DFT results

crystal	system	functional	remark	fragmentation energy at 0 K [eV]
the gas-phase dissociation MoCl2Br2⁻ → MoCl2Br⁻ + Br	-	ωB97M-V//ωB97X-D3(BJ)	not checked against measurements	3.02
loss of H⁺ from gas-phase GeH3⁺ leaving neutral GeH2	-	ωB97M-V//ωB97X-D3(BJ)	not checked against measurements	7.91
gas-phase dissociation GaF3(py)⁺ (in loosely held pieces) → GaF3⁺ + pyridine	py: pyridine	ωB97M-V//ωB97X-D3(BJ)	not checked against measurements	4.99
the gas-phase dissociation Ru(CO)3(py)⁺ → Ru(CO)2(py) + CO⁺	py: pyridine	ωB97M-V//ωB97X-D3(BJ)	not checked against measurements	9.62